Calculated properties

[GGA-PBEsol] IrZn2Ge, (0001)-oriented slab, thickness t ≈ 8 Å (ordered-cell indices), Hg substitution at the outermost Zn sites: density of states within about 0.2 eV of the Fermi level = 0.465 states/eV per atom